Relaxed structures from a DFT study of interstitial H near the interface of amorphous HfO2 on amorphous In2O3

They can include metastable forms and reference structures, such as a clean host or a free molecule. Learned potentials proposed many of the starting structures, and made any amorphous part.

A periodic cell (HHf40In52O158, charge +1), relaxed in r2SCAN:
251
Lattice="11 0 0 0 11 0 0 0 26.2338" pbc="T T T"
O 7.791 3.665 0.004
O 10.867 9.497 0.004
Hf 7.713 8.111 0.221
O 9.538 7.136 0.256
O 5.811 9.412 0.309
Hf 5.715 5.399 0.358
O 10.992 4.578 0.451
In 1.853 5.658 0.495
O 3.987 6.347 0.493
In 9.808 0.23 0.643
O 1.043 0.85 0.575
O 7.713 0.888 0.754
O 2.718 3.664 1.005
O 2.733 9.71 1.092
In 4.162 8.243 1.278
In 5.719 0.311 1.415
In 0.758 2.906 1.432
O 3.78 1.264 1.609
O 6.67 7.022 1.622
O 8.674 9.347 1.65
O 9.896 1.982 1.908
In 10.773 8.296 1.859
O 1.604 7.239 1.995
In 7.919 2.857 2.086
O 5.619 4.543 2.151
In 2.11 0.16 2.457
O 6.104 1.978 2.67
In 4.194 3.045 2.725
O 1.05 4.781 2.949
O 0.217 10.153 3.062
O 8.267 4.67 3.176
O 1.378 1.962 3.311
O 4.314 7.494 3.286
In 7.517 9.188 3.321
O 5.656 10.181 3.284
In 6.495 5.93 3.47
In 10.183 5.33 3.658
In 2.421 6.404 3.711
O 10.071 7.449 3.719
In 10.297 1.412 3.929
O 8.264 1.955 4.123
O 3.523 4.513 4.197
O 7.162 7.588 4.495
O 2.697 10.55 4.504
In 6.368 0.938 4.592
O 4.351 1.998 4.673
In 1.582 3.611 4.703
O 10.438 3.406 4.76
In 4.281 9.045 4.756
In 0.814 9.545 5.02
O 7.93 10.381 4.964
O 2.283 8.005 5.164
O 6.448 5.016 5.433
In 8.339 3.609 5.493
O 1.302 5.565 5.649
In 8.954 7.535 5.601
O 10.742 0.434 5.695
In 4.837 3.705 5.831
O 9.309 5.522 5.77
In 3.202 0.86 6.136
O 6.723 2.406 6.235
O 5.125 10.707 6.178
O 1.844 2.579 6.494
O 4.675 7.902 6.534
O 10.4 8.84 6.488
In 9.019 10.519 6.679
In 2.71 6.72 6.878
In 10.828 5.012 7.145
In 6.053 6.329 7.142
O 4.214 5.186 7.246
O 7.643 7.833 7.223
In 0.318 1.584 7.53
O 4.226 2.317 7.466
O 9.681 3.134 7.452
O 1.882 10.906 7.604
In 6.001 1.311 7.834
In 5.705 9.315 7.846
O 7.414 10.728 8.084
O 1.629 5.055 8.284
O 10.13 0.092 8.402
O 1.855 7.81 8.412
In 2.96 3.546 8.535
O 7.292 5.14 8.605
O 10.243 6.352 8.647
In 0.376 9.246 8.569
O 4.696 10.922 8.997
In 8.348 7.118 9.088
O 5.842 7.626 9.071
In 8.58 3.363 9.297
O 1.468 2.144 9.389
In 2.644 0.301 9.593
O 6.595 2.372 9.56
H 10.301 5.224 9.564
O 9.56 8.857 9.681
In 1.513 6.324 9.903
In 8.63 10.784 10.002
O 10.257 4.324 10.054
O 4.004 4.168 10.203
In 5.984 4.519 10.153
O 1.363 9.902 10.418
O 9.3 1.789 10.631
In 5.576 0.804 10.823
O 6.657 9.986 10.834
In 0.342 2.858 11.104
O 3.21 7.213 11.104
In 5.713 8 11.108
O 7.88 7.277 11.152
O 3.599 1.071 11.314
O 7.716 4.245 11.329
O 1.636 4.707 11.514
O 0.402 7.133 11.452
O 5.65 5.951 11.712
In 9.65 8.247 11.795
In 1.903 8.626 11.973
In 3.641 5.333 12.062
O 8.993 10.26 12.064
In 8.251 2.587 12.433
O 6.692 1.193 12.484
In 7.603 5.854 12.749
O 0.992 1.628 12.778
O 10.201 3.665 12.845
In 0.168 5.508 12.929
In 3.052 2.161 13.007
O 5.779 8.633 13.133
O 4.441 3.649 13.15
In 7.111 10.25 13.19
O 0.178 9.016 13.315
O 9.436 6.787 13.402
O 3.136 9.063 13.553
In 10.248 10.844 13.603
O 9.239 1.596 14.027
O 7.186 3.494 14.197
O 1.544 4.008 14.232
O 3.933 6.083 14.155
O 3.65 0.989 14.605
Hf 0.135 2.654 14.576
O 6.634 6.033 14.583
O 8.779 9.387 14.636
O 0.744 6.451 14.736
Hf 4.526 8.084 14.741
Hf 5.379 4.299 14.846
In 2.233 10.433 14.832
O 6.873 0.348 15.137
O 0.49 0.546 15.164
Hf 10.431 7.993 15.156
Hf 2.393 5.51 15.526
Hf 7.927 2.208 15.629
O 9.676 3.626 15.651
O 1.189 8.838 15.719
O 6.23 8.459 15.784
O 3.565 3.865 15.937
O 3.863 9.743 16.078
Hf 4.916 0.623 16.206
O 9.18 6.518 16.247
O 5.882 2.602 16.272
O 3.341 7.191 16.33
Hf 7.128 6.831 16.468
Hf 8.048 10.059 16.491
O 9.13 0.808 16.584
O 0.9 2.462 16.59
O 5.686 5.348 16.732
O 9.997 9.295 16.878
Hf 9.383 4.728 17.285
Hf 0.086 0.803 17.414
O 1.713 5.069 17.374
Hf 2.259 8.529 17.388
O 8.031 3.223 17.485
O 6.239 10.725 17.487
O 3.639 1.17 17.628
Hf 2.558 3.14 17.659
O 7.793 8.364 17.767
O 1.484 10.422 17.878
Hf 6.237 3.98 18.031
O 0.646 7.487 18.109
O 7.643 5.611 18.254
O 4.39 3.439 18.565
O 10.593 4.456 18.79
Hf 9.914 8.621 18.822
O 8.479 10.373 18.815
O 10.058 1.577 19.045
O 1.478 1.69 18.955
Hf 6.562 9.678 19.137
O 3.156 9.067 19.188
Hf 2.909 0.165 19.378
Hf 1.19 5.835 19.365
O 5.817 7.846 19.356
O 3.123 6.297 19.547
O 2.118 3.906 19.644
O 9.038 7.204 19.904
O 4.953 10.724 19.921
Hf 0.22 2.94 20.145
O 6.124 4.463 20.095
Hf 7.133 6.403 20.214
O 10.494 9.915 20.247
Hf 8.934 0.596 20.437
Hf 4.082 3.666 20.537
Hf 4.011 7.686 20.492
O 7.196 1.799 20.602
O 0.483 7.43 20.622
O 3.654 1.703 20.794
O 7.185 10.242 21.066
O 0.269 4.91 21.187
O 1.913 10.764 21.214
O 8.42 5.133 21.286
O 9.569 2.487 21.361
Hf 5.619 0.776 21.546
O 5.463 6.659 21.479
Hf 0.837 9.102 21.718
Hf 7.441 3.492 21.844
Hf 9.893 6.527 21.837
O 1.077 2.471 22.002
O 3.184 4.72 21.985
O 7.788 7.588 22.002
O 2.773 8.09 22.023
O 5.364 2.847 22.161
O 9.324 0.122 22.388
O 10.007 8.52 22.629
O 4.251 10.92 22.74
Hf 2.465 1.069 22.825
Hf 8.049 9.554 22.895
Hf 1.312 4.442 23.02
O 6.44 4.798 23.187
O 0.681 6.471 23.174
Hf 10.219 1.793 23.305
Hf 6.435 6.822 23.358
O 6.781 0.337 23.534
O 8.2 2.797 23.541
Hf 4.43 4.401 23.627
O 6.149 8.851 23.636
O 0.809 0.608 23.85
O 2.986 2.824 23.819
O 1.152 9.052 23.808
O 9.262 6.264 23.896
O 4.515 6.454 23.9
O 10.758 3.658 24.029
Hf 2.607 7.32 23.978
O 2.49 5.223 24.521
Hf 5.02 10.304 24.542
Hf 10.473 7.869 24.674
O 8.585 9 24.797
O 3.141 0.44 24.862
O 3.512 8.904 24.945
O 9.341 1.138 25.042
Hf 7.412 1.781 25.118
In 9.412 4.762 25.361
O 6.885 6.564 25.37
O 5.012 3.847 25.498
Hf 1.747 10.13 25.531
O 5.482 1.094 25.612
O 1.274 7.357 25.589
In 3.552 2.238 25.887

A periodic cell (HHf40In52O158, charge +1), relaxed in r2SCAN:
251
Lattice="11 0 0 0 11 0 0 0 26.2338" pbc="T T T"
O 10.882 9.493 0.008
Hf 7.718 8.142 0.208
Hf 5.586 5.479 0.306
O 9.526 7.154 0.27
O 5.833 9.471 0.268
O 10.976 4.581 0.427
O 3.895 6.445 0.518
In 9.83 0.231 0.637
O 1.059 0.831 0.573
In 1.813 5.688 0.55
O 7.722 0.881 0.753
O 2.712 3.678 0.99
O 2.79 9.674 1.118
In 5.714 0.343 1.392
In 0.757 2.904 1.409
In 4.306 8.281 1.409
O 3.771 1.274 1.595
O 6.492 7.177 1.619
O 8.668 9.345 1.662
O 9.901 1.986 1.9
In 10.743 8.312 1.875
In 7.915 2.846 2.031
O 5.574 4.595 2.083
O 1.538 7.231 2.068
In 2.12 0.145 2.454
O 6.087 2.012 2.653
In 4.184 3.066 2.695
O 1.004 4.736 2.908
O 8.209 4.67 3.12
O 0.206 10.161 3.061
O 5.605 10.165 3.239
O 1.358 1.941 3.294
In 7.477 9.2 3.316
In 6.417 5.962 3.432
O 4.285 7.467 3.404
In 10.139 5.316 3.589
O 10.069 7.432 3.721
In 2.361 6.417 3.781
In 10.286 1.428 3.929
O 8.242 1.953 4.082
O 3.497 4.498 4.17
O 7.175 7.57 4.452
O 2.68 10.537 4.51
In 6.324 0.935 4.573
O 4.327 1.979 4.659
In 1.572 3.584 4.661
O 10.415 3.422 4.799
In 4.237 9.027 4.86
In 0.793 9.56 5.02
O 7.878 10.41 4.953
O 2.253 8.022 5.279
In 8.22 3.628 5.383
O 6.354 5.011 5.379
O 1.29 5.567 5.572
In 8.967 7.524 5.587
O 10.726 0.453 5.697
O 9.196 5.49 5.667
In 4.764 3.688 5.827
In 3.19 0.849 6.143
O 6.677 2.4 6.209
O 5.098 10.677 6.187
O 1.836 2.532 6.435
O 10.364 8.877 6.461
O 4.621 7.898 6.677
In 9.002 10.548 6.655
In 10.75 4.895 6.96
In 2.601 6.699 6.99
In 6.014 6.306 7.1
O 7.55 7.893 7.1
O 4.163 5.178 7.249
In 0.334 1.574 7.547
O 4.199 2.311 7.501
O 9.697 3.073 7.496
O 1.887 10.889 7.641
In 6.003 1.341 7.862
In 5.752 9.307 7.878
O 7.42 10.748 8.088
O 1.536 4.964 8.155
O 10.148 6.466 8.22
O 10.135 0.06 8.406
O 7.286 5.118 8.524
In 2.979 3.604 8.58
O 1.715 7.686 8.584
In 0.389 9.261 8.573
In 8.316 7.166 8.92
O 4.718 10.905 9.042
O 6.092 7.654 9.178
In 8.676 3.424 9.329
O 1.485 2.179 9.393
In 2.657 0.346 9.623
O 6.636 2.349 9.584
In 0.707 6.066 9.694
O 9.525 8.818 9.712
In 8.636 10.779 9.995
In 6.059 4.541 10.143
O 10.292 4.494 10.149
O 4.077 4.249 10.193
O 1.345 9.961 10.448
O 9.356 1.778 10.637
H 9.166 5.768 10.793
In 5.599 0.787 10.862
O 8.588 6.566 10.946
O 6.691 9.936 10.878
In 0.332 2.923 11.1
O 3.529 7.407 11.223
In 5.529 8.073 11.163
O 3.62 1.146 11.333
O 7.737 4.14 11.328
O 1.685 4.696 11.531
O 0.518 7.122 11.469
O 5.851 6.016 11.705
In 9.754 8.228 11.805
In 1.994 8.612 11.896
In 3.689 5.418 11.98
O 9.045 10.225 12.055
In 8.281 2.519 12.432
O 6.729 1.14 12.516
O 0.952 1.614 12.746
O 10.2 3.702 12.896
In 7.673 5.697 12.856
In 3.041 2.258 13.028
In 0.24 5.504 12.961
O 4.476 3.721 13.117
O 5.856 8.64 13.186
O 0.229 9.039 13.292
In 7.21 10.227 13.26
In 10.483 10.977 13.347
O 9.442 6.832 13.422
O 3.162 9.093 13.546
O 9.274 1.563 14.022
O 3.947 6.105 14.14
O 7.239 3.573 14.159
O 1.591 3.962 14.227
O 3.655 1.04 14.596
Hf 0.131 2.663 14.612
O 6.643 6.068 14.613
Hf 4.546 8.102 14.738
O 8.774 9.358 14.679
Hf 5.378 4.337 14.844
O 0.752 6.453 14.752
In 2.262 10.448 14.829
O 0.509 0.554 15.137
O 6.903 0.383 15.155
Hf 10.436 8.056 15.154
Hf 2.414 5.534 15.53
Hf 7.945 2.24 15.615
O 9.69 3.654 15.655
O 1.211 8.848 15.717
O 6.204 8.474 15.842
O 3.587 3.889 15.93
O 3.881 9.773 16.074
Hf 4.931 0.642 16.195
O 5.904 2.643 16.23
O 9.211 6.557 16.265
O 3.354 7.204 16.329
Hf 7.143 6.867 16.485
Hf 8.085 10.109 16.502
O 9.142 0.869 16.594
O 0.901 2.463 16.6
O 5.69 5.384 16.744
O 10.052 9.393 16.904
Hf 9.399 4.762 17.292
Hf 0.096 0.784 17.408
O 1.733 5.08 17.372
Hf 2.273 8.539 17.394
O 8.039 3.256 17.47
O 6.254 10.753 17.489
O 3.665 1.193 17.621
Hf 2.57 3.144 17.657
O 7.843 8.396 17.771
O 1.53 10.433 17.871
Hf 6.248 4.009 18.025
O 0.66 7.505 18.124
O 7.66 5.634 18.261
O 4.404 3.456 18.556
O 10.609 4.47 18.79
Hf 9.924 8.638 18.822
O 8.488 10.403 18.817
O 10.086 1.574 19.044
O 1.501 1.692 18.951
Hf 6.575 9.692 19.129
O 3.178 9.063 19.196
Hf 2.931 0.17 19.375
Hf 1.209 5.844 19.373
O 5.843 7.851 19.365
O 2.133 3.911 19.637
O 3.146 6.295 19.562
O 9.063 7.208 19.907
O 4.968 10.732 19.915
Hf 0.24 2.943 20.139
O 6.137 4.479 20.093
Hf 7.151 6.415 20.225
O 10.509 9.914 20.251
Hf 8.947 0.609 20.434
Hf 4.096 3.675 20.529
Hf 4.032 7.688 20.508
O 7.209 1.804 20.595
O 0.514 7.43 20.645
O 3.671 1.712 20.785
O 7.194 10.244 21.06
O 0.291 4.918 21.187
O 1.937 10.757 21.207
O 9.586 2.494 21.35
O 8.438 5.138 21.289
Hf 5.63 0.782 21.542
O 5.483 6.668 21.509
Hf 0.858 9.104 21.732
Hf 7.46 3.493 21.836
Hf 9.91 6.533 21.839
O 1.095 2.471 21.993
O 3.202 4.729 21.982
O 7.807 7.595 21.997
O 2.794 8.07 22.046
O 5.378 2.855 22.153
O 9.332 0.125 22.379
O 10.022 8.527 22.638
O 4.264 10.928 22.733
Hf 2.476 1.064 22.821
Hf 8.056 9.559 22.885
Hf 1.326 4.445 23.022
O 6.468 4.787 23.194
O 0.664 6.462 23.207
Hf 10.238 1.784 23.293
Hf 6.492 6.807 23.379
O 6.792 0.325 23.518
O 8.217 2.781 23.523
Hf 4.45 4.395 23.612
O 6.17 8.835 23.644
O 0.819 0.595 23.824
O 2.998 2.822 23.811
O 1.167 9.037 23.82
O 9.228 6.278 23.895
O 10.767 3.653 24.014
O 4.572 6.431 23.977
Hf 2.634 7.31 24.007
O 2.504 5.226 24.514
Hf 5.035 10.303 24.538
Hf 10.482 7.87 24.681
O 8.592 9.013 24.799
O 3.144 0.43 24.868
O 3.533 8.911 24.918
O 9.363 1.118 25.029
Hf 7.437 1.766 25.102
In 9.403 4.744 25.325
O 6.913 6.55 25.409
O 4.988 3.871 25.501
O 5.489 1.125 25.587
O 1.284 7.372 25.607
Hf 1.789 10.089 25.557
In 3.546 2.243 25.873
O 7.836 3.603 26.193

A periodic cell (HHf40In52O158, charge -1), relaxed in r2SCAN:
251
Lattice="11 0 0 0 11 0 0 0 26.2338" pbc="T T T"
O 10.885 9.489 0.027
O 9.533 7.151 0.288
Hf 7.722 8.143 0.252
O 5.843 9.461 0.269
O 0.013 4.563 0.374
Hf 5.605 5.472 0.359
O 1.074 0.833 0.568
In 1.822 5.692 0.577
O 3.913 6.435 0.563
In 9.851 0.231 0.664
O 7.748 0.853 0.76
O 2.74 3.668 0.996
O 2.811 9.672 1.122
In 5.753 0.32 1.418
In 0.767 2.908 1.399
In 4.338 8.285 1.445
O 3.803 1.262 1.613
O 6.495 7.192 1.676
O 8.661 9.313 1.723
O 9.905 1.994 1.912
In 10.724 8.315 1.927
In 7.932 2.892 2.041
O 5.647 4.591 2.132
O 1.527 7.247 2.068
In 2.133 0.147 2.456
O 6.124 2 2.656
In 4.226 3.071 2.686
O 1.017 4.737 2.846
O 8.339 4.825 2.781
O 0.199 10.195 3.03
O 1.368 1.944 3.269
O 5.656 10.149 3.252
O 4.246 7.542 3.427
In 7.528 9.156 3.435
In 6.624 5.923 3.47
In 10.171 5.357 3.566
In 2.377 6.464 3.783
O 10.168 7.492 3.849
In 10.285 1.483 3.947
O 8.254 2.112 4.114
O 3.538 4.523 4.131
O 2.647 10.568 4.511
In 6.314 0.954 4.583
In 1.652 3.589 4.592
O 7.303 7.523 4.574
O 4.317 2.006 4.65
O 10.534 3.431 4.842
In 4.202 9.066 4.891
O 7.906 10.529 4.933
In 0.74 9.552 4.99
O 2.225 8.062 5.299
O 6.402 4.98 5.418
O 9.169 5.397 5.489
O 1.341 5.58 5.492
In 8.235 3.549 5.628
O 10.703 0.475 5.687
In 4.766 3.714 5.83
In 9.079 7.401 5.885
In 3.182 0.872 6.148
O 5.071 10.688 6.178
O 6.631 2.346 6.251
O 1.819 2.582 6.431
O 10.366 8.964 6.499
O 4.6 7.924 6.677
In 8.965 10.572 6.681
In 10.804 4.775 6.788
In 2.579 6.732 6.997
O 4.146 5.211 7.212
In 5.999 6.341 7.156
O 7.551 7.904 7.251
O 9.564 3.057 7.403
In 0.324 1.584 7.517
O 4.17 2.347 7.495
O 1.873 10.898 7.617
O 9.956 6.428 7.813
In 5.953 1.353 7.929
In 5.73 9.309 7.928
O 1.499 5.054 8.088
O 7.382 10.763 8.096
O 10.092 0.149 8.411
O 1.573 7.706 8.531
In 0.398 9.386 8.547
In 2.901 3.647 8.551
O 7.271 5.116 8.561
O 4.69 10.934 9.039
In 8.235 7.123 9.157
O 5.932 7.609 9.163
O 1.505 2.128 9.333
In 8.728 3.491 9.348
In 0.337 6.175 9.465
In 2.678 0.354 9.626
O 6.601 2.375 9.642
O 9.587 8.855 9.659
O 10.58 4.227 9.88
In 8.591 10.779 10.027
O 4.049 4.272 10.114
In 6.048 4.471 10.167
H 9.506 6.314 10.295
O 1.378 9.961 10.435
O 9.307 1.778 10.637
In 5.544 0.86 10.937
O 6.635 10.059 10.854
In 0.356 2.743 11.09
In 5.672 8.022 11.226
O 7.882 4.276 11.264
O 3.612 7.408 11.293
O 3.567 1.206 11.354
O 0.633 6.969 11.406
O 7.782 7.515 11.358
O 5.758 5.858 11.743
In 9.76 8.164 11.714
O 1.87 4.258 11.801
In 2.006 8.554 11.847
In 3.686 5.389 11.94
O 9.028 10.213 12.078
In 8.294 2.598 12.431
O 6.746 1.211 12.541
In 7.692 5.878 12.722
O 0.908 1.493 12.791
O 10.244 3.618 12.853
In 0.328 5.376 12.864
In 2.933 2.392 13.026
O 4.509 3.702 13.133
O 5.773 8.759 13.248
O 0.199 8.967 13.194
In 7.203 10.26 13.219
O 9.587 6.708 13.339
In 10.439 10.912 13.394
O 3.065 9.067 13.568
O 9.236 1.544 14.029
O 7.231 3.551 14.144
O 4.016 6.089 14.195
O 1.57 3.876 14.367
O 3.608 1.082 14.59
O 6.786 6.066 14.583
O 0.88 6.415 14.61
Hf 0.092 2.598 14.655
Hf 4.496 8.121 14.743
Hf 5.421 4.369 14.788
O 8.843 9.282 14.784
In 2.226 10.474 14.808
Hf 10.475 7.889 14.98
O 6.906 0.358 15.155
O 0.457 0.509 15.181
Hf 2.455 5.5 15.539
Hf 7.913 2.251 15.595
O 9.672 3.66 15.646
O 1.1 8.828 15.707
O 6.12 8.416 15.906
O 3.618 3.88 15.958
O 3.834 9.79 16.058
Hf 4.912 0.659 16.157
O 5.896 2.641 16.229
O 9.302 6.554 16.246
O 3.301 7.216 16.343
Hf 7.181 6.881 16.437
Hf 8.14 10.158 16.537
O 9.108 0.949 16.617
O 0.873 2.421 16.641
O 5.711 5.42 16.702
O 10.142 9.726 17.149
Hf 9.402 4.756 17.287
O 1.719 5.075 17.376
Hf 2.227 8.558 17.364
Hf 0.05 0.708 17.451
O 8.015 3.283 17.465
O 6.23 10.728 17.465
O 3.687 1.21 17.629
Hf 2.555 3.115 17.641
O 7.947 8.417 17.732
O 1.625 10.467 17.833
Hf 6.226 4.041 17.991
O 0.641 7.512 18.149
O 7.667 5.664 18.241
O 4.392 3.48 18.559
O 10.597 4.462 18.804
Hf 9.941 8.652 18.852
O 8.4 10.446 18.886
O 1.495 1.659 18.997
O 10.069 1.561 19.08
Hf 6.542 9.702 19.121
O 3.172 9.031 19.189
Hf 2.934 0.162 19.363
Hf 1.204 5.832 19.372
O 5.858 7.838 19.352
O 2.118 3.894 19.634
O 3.151 6.248 19.606
O 9.05 7.209 19.938
O 4.957 10.738 19.918
Hf 0.237 2.93 20.141
O 6.142 4.485 20.083
Hf 7.154 6.413 20.222
O 10.504 9.927 20.278
Hf 8.919 0.621 20.466
Hf 4.089 3.686 20.525
Hf 4.031 7.675 20.502
O 7.196 1.811 20.625
O 0.506 7.436 20.657
O 3.679 1.719 20.793
O 7.143 10.238 21.104
O 0.294 4.923 21.192
O 1.954 10.743 21.217
O 8.434 5.14 21.312
O 9.582 2.502 21.37
Hf 5.616 0.784 21.549
O 5.491 6.673 21.516
Hf 0.862 9.104 21.747
Hf 7.451 3.498 21.855
Hf 9.902 6.541 21.85
O 1.097 2.472 22.004
O 3.195 4.719 21.998
O 7.807 7.596 22.025
O 2.797 8.063 22.045
O 5.373 2.869 22.166
O 9.313 0.125 22.407
O 10.02 8.531 22.66
O 4.266 10.929 22.749
Hf 2.477 1.063 22.826
Hf 8.041 9.556 22.904
Hf 1.32 4.449 23.026
O 6.47 4.788 23.222
O 0.66 6.463 23.216
Hf 10.239 1.785 23.302
Hf 6.489 6.806 23.398
O 8.206 2.758 23.527
O 6.791 0.314 23.557
Hf 4.445 4.393 23.631
O 6.159 8.83 23.662
O 0.82 0.588 23.818
O 3.008 2.811 23.831
O 1.171 9.033 23.831
O 9.223 6.283 23.916
O 10.748 3.66 24.001
O 4.563 6.435 23.972
Hf 2.632 7.305 24.009
O 2.504 5.224 24.52
Hf 5.037 10.3 24.558
Hf 10.479 7.871 24.703
O 8.582 9.009 24.827
O 3.145 0.419 24.881
O 3.537 8.902 24.921
O 9.389 1.128 25.051
Hf 7.451 1.746 25.119
In 9.398 4.746 25.34
O 6.9 6.558 25.444
O 4.989 3.886 25.526
O 5.497 1.122 25.616
O 1.293 7.371 25.615
Hf 1.798 10.072 25.576
In 3.563 2.227 25.889
O 7.833 3.585 26.175

A periodic cell (HHf40In52O158, charge -1), relaxed in r2SCAN:
251
Lattice="11 0 0 0 11 0 0 0 26.2338" pbc="T T T"
O 10.905 9.523 0.031
Hf 7.723 8.211 0.203
O 5.881 9.53 0.208
Hf 5.5 5.583 0.302
O 9.528 7.183 0.252
O 0.004 4.624 0.409
In 9.853 0.273 0.608
O 1.088 0.859 0.573
O 3.855 6.587 0.596
O 7.749 0.911 0.73
In 1.787 5.781 0.667
O 2.726 3.741 0.993
O 2.839 9.702 1.13
In 5.745 0.403 1.359
In 0.775 2.952 1.416
O 3.788 1.321 1.575
In 4.418 8.398 1.557
O 6.494 7.318 1.694
O 8.685 9.384 1.66
O 9.922 2.019 1.865
In 7.948 2.906 2.03
In 10.7 8.391 1.951
O 5.558 4.696 2.074
O 1.475 7.318 2.168
In 2.145 0.174 2.459
O 6.102 2.08 2.61
In 4.183 3.138 2.669
O 1.014 4.798 2.883
O 8.234 4.762 3.027
O 5.622 10.126 3.094
O 0.213 10.219 3.12
O 1.379 1.977 3.282
In 7.487 9.145 3.316
In 6.476 5.976 3.465
O 4.277 7.523 3.499
In 10.144 5.357 3.618
O 9.904 7.461 3.716
In 2.369 6.49 3.849
In 10.291 1.411 3.887
O 8.256 1.998 4.048
O 3.485 4.575 4.168
In 6.331 0.961 4.508
O 2.71 10.538 4.464
O 4.301 2.067 4.567
O 7.1 7.606 4.571
O 10.42 3.428 4.7
In 1.567 3.631 4.654
O 7.918 10.441 4.867
In 4.286 9.053 4.982
In 0.852 9.64 5.129
O 6.412 5.024 5.406
O 2.275 8.058 5.379
In 8.307 3.567 5.495
O 1.243 5.598 5.579
O 10.692 0.469 5.682
O 9.24 5.477 5.703
In 8.916 7.5 5.674
In 4.796 3.727 5.784
O 5.127 10.807 6.005
In 3.196 0.901 6.053
O 6.671 2.401 6.154
O 1.786 2.548 6.419
O 10.358 8.846 6.46
In 8.993 10.529 6.618
O 4.678 7.981 6.785
In 10.763 4.878 7.048
In 2.62 6.691 7.046
O 4.169 5.184 7.222
In 6.013 6.297 7.162
O 7.604 7.82 7.292
O 4.198 2.333 7.385
O 9.63 3.024 7.36
O 1.87 10.832 7.45
In 0.327 1.516 7.537
In 5.959 1.265 7.732
O 7.418 10.734 7.992
O 1.58 4.956 8.146
In 5.862 9.178 8.195
O 10.101 6.362 8.387
O 10.149 10.982 8.386
In 2.962 3.525 8.53
O 7.31 4.978 8.555
O 1.675 7.592 8.626
In 0.292 9.105 8.59
O 4.65 10.859 8.819
In 8.265 6.971 9.151
O 5.918 7.282 9.175
O 1.556 2.04 9.344
In 8.674 3.358 9.287
In 2.648 0.179 9.473
O 6.439 2.281 9.519
O 9.521 8.734 9.736
In 0.71 5.925 9.789
O 10.509 4.116 9.889
In 8.605 10.653 9.96
In 6 4.391 10.137
O 3.997 4.089 10.211
O 1.393 9.816 10.348
O 6.566 9.722 10.369
O 9.007 1.655 10.504
In 5.637 0.604 10.686
In 0.472 2.799 11.148
O 3.669 0.818 11.231
O 7.81 4.129 11.239
O 7.892 7.131 11.23
In 5.695 7.82 11.226
O 3.566 7.36 11.326
H 10.941 0.626 11.413
O 1.626 4.741 11.53
O 0.407 7.109 11.475
O 5.719 5.735 11.79
In 9.605 8.169 11.879
In 1.957 8.532 11.877
In 3.62 5.344 11.974
O 8.784 10.114 12.104
In 8.183 2.422 12.355
O 6.595 0.999 12.451
O 10.213 3.593 12.798
In 7.695 5.633 12.778
O 1.339 1.888 12.9
In 3.399 1.998 12.872
In 10.506 0.049 13.034
In 0.193 5.476 13.028
O 4.414 3.702 13.163
O 5.762 8.687 13.175
O 0.084 9.052 13.312
O 9.462 6.681 13.449
In 7.158 10.196 13.434
O 3.036 9.102 13.568
O 9.228 1.526 13.965
O 7.174 3.507 14.069
O 3.985 6.102 14.207
O 1.369 4.2 14.392
O 3.777 0.959 14.596
Hf 0.155 2.648 14.554
O 6.758 6.014 14.602
O 0.837 6.652 14.703
Hf 4.448 8.124 14.733
Hf 5.364 4.381 14.826
O 8.622 9.184 14.84
In 2.215 10.515 14.82
O 0.437 0.546 15.017
Hf 10.466 8.11 15.147
O 6.9 0.414 15.2
Hf 2.383 5.585 15.55
Hf 7.955 2.292 15.571
O 9.668 3.664 15.617
O 1.182 8.95 15.782
O 3.555 3.916 15.938
O 6.068 8.425 15.871
O 3.81 9.816 16.128
Hf 4.933 0.661 16.239
O 5.9 2.686 16.232
O 9.287 6.593 16.308
Hf 7.17 6.908 16.418
O 3.315 7.257 16.359
O 9.131 0.941 16.597
O 0.926 2.419 16.565
Hf 8.109 10.172 16.561
O 5.688 5.441 16.718
O 10.095 9.571 16.987
Hf 9.416 4.783 17.262
Hf 0.069 0.776 17.394
O 8.028 3.305 17.446
O 1.695 5.109 17.393
Hf 2.292 8.618 17.409
O 6.244 10.742 17.506
Hf 2.556 3.176 17.643
O 3.669 1.242 17.65
O 7.86 8.433 17.767
O 1.544 10.49 17.929
Hf 6.239 4.063 17.991
O 7.657 5.68 18.235
O 0.667 7.563 18.16
O 4.392 3.519 18.551
O 10.596 4.491 18.801
Hf 9.941 8.671 18.829
O 8.459 10.447 18.847
O 10.095 1.585 19.043
O 1.501 1.739 18.967
O 3.188 9.093 19.248
Hf 6.567 9.713 19.155
Hf 2.927 0.218 19.395
Hf 1.202 5.881 19.379
O 5.842 7.875 19.401
O 2.128 3.952 19.648
O 3.149 6.311 19.594
O 9.083 7.22 19.907
O 4.975 10.79 19.917
Hf 0.246 2.976 20.132
O 6.146 4.516 20.081
Hf 7.164 6.439 20.204
O 10.502 9.935 20.271
Hf 8.946 0.649 20.438
Hf 4.09 3.725 20.521
Hf 4.035 7.699 20.542
O 7.212 1.84 20.597
O 0.529 7.464 20.684
O 3.667 1.762 20.799
O 7.184 10.282 21.079
O 0.293 4.964 21.198
O 1.936 10.795 21.227
O 9.59 2.535 21.337
O 8.432 5.18 21.308
Hf 5.632 0.825 21.547
O 5.502 6.678 21.545
Hf 7.457 3.528 21.831
Hf 9.906 6.578 21.849
Hf 0.865 9.14 21.756
O 1.097 2.519 22.005
O 3.208 4.771 21.993
O 7.821 7.647 21.982
O 2.801 8.081 22.083
O 5.383 2.901 22.151
O 9.338 0.165 22.378
O 10.031 8.569 22.658
O 4.268 10.963 22.73
Hf 2.482 1.103 22.833
Hf 8.062 9.599 22.886
Hf 1.323 4.493 23.034
O 6.487 4.803 23.229
Hf 10.248 1.832 23.28
O 0.621 6.488 23.261
Hf 6.557 6.819 23.394
O 6.799 0.348 23.515
O 8.222 2.79 23.495
Hf 4.457 4.439 23.619
O 6.191 8.851 23.646
O 0.821 0.633 23.815
O 3.01 2.859 23.825
O 1.177 9.065 23.845
O 9.155 6.336 23.89
O 10.751 3.704 24.011
Hf 2.658 7.34 24.049
O 4.622 6.459 24.052
O 2.524 5.27 24.503
Hf 5.057 10.333 24.536
Hf 10.492 7.911 24.703
O 8.613 9.075 24.81
O 3.152 0.459 24.872
O 3.556 8.953 24.905
O 9.384 1.152 25.01
Hf 7.459 1.809 25.099
In 9.411 4.821 25.344
O 4.974 3.941 25.526
O 6.906 6.599 25.463
O 5.5 1.187 25.561
O 1.306 7.414 25.638
Hf 1.825 10.102 25.591
In 3.55 2.282 25.875
O 7.885 3.612 26.171
